Computed values

When a 2D sheet of CrMoO6 (both in-plane lattice constants changed by -1%) is calculated with LDA+U (remark: doubtful), the valence band maximum below the vacuum level is 8.6 eV.